formula  space group  method  result
Cs2Li3I5 (cesium lithium iodide)  C2/m  PBEsol  volume 37.3 Å³ per atom
SnC6Si  P3m1  AM05  calculated band gap 0.00 eV